clean Cu(100) compared with amorphous SiO2 with an OH density of 4.1 nm⁻², initial uptake of (cyclopentadienyl)tris(dimethylamido)hafnium with no inhibitor, gas-phase precursor at a pressure of 10 Pa | transition-state theory on r²SCAN+rVV10 (no better than guessing on published processes) (remark: this method missed its lab check on sticking probabilities; first steps on ideal surfaces, not a film's selectivity; one patch of a glass that a learned potential made; the slab has a lower form; this approach missed its lab check on selectivity; uptake on Cu(100) may be too high) | log10 of the uptake rate on Cu(100) over that on SiO2 (150 °C): 0.0 | log10 of the uptake rate on Cu(100) over that on SiO2 (250 °C): -0.1